compound  space group  method  bulk modulus [GPa]
BaAlGeF  #129  DFT (r2SCAN)  54